First-principles data

Crystal  Symmetry  Method  ρ [g/cm³]  Energy above the convex hull of competing phases [meV atom⁻¹]  Cohesive energy [eV per atom]  experiment
AlMg3BN4  P2/m, monoclinic  DFT-PBE  2.56  22  4.89  AlMg3BN4 (rhombohedral): density 2.53 g/cm³ (directly measured density)
TaCs3S4  Cmc2_1, orthorhombic  DFT-r2SCAN  3.92  39  4.24  -